Calculated properties

alpha-tantalum hemicarbide (10-10) surface, d_slab = 8.1 Å | DFT-PBE | DOS near E_F (about ±0.2 eV): 0.859 states/eV per atom
dicopper antimonide, (001) thin film, ~12 Å thick | vdW-DF-cx | DOS near E_F (about ±0.2 eV): 0.388 states/eV per atom
CeTe in Pm-3m, (110) surface, 8.0 Å film | DFT (LDA) | DOS near E_F (about ±0.2 eV): 4.309 states/eV per atom | near-E_F spin polarization: 78.78 % | maximum local spin moment: 1.106 μ_B
L10 CoNi (110) surface in P4/mmm, d_slab = 8.6 Å | DFT-PBEsol | DOS near E_F (about ±0.2 eV): 1.295 states/eV per atom | near-E_F spin polarization: -80.02 % | maximum local spin moment: 1.945 μ_B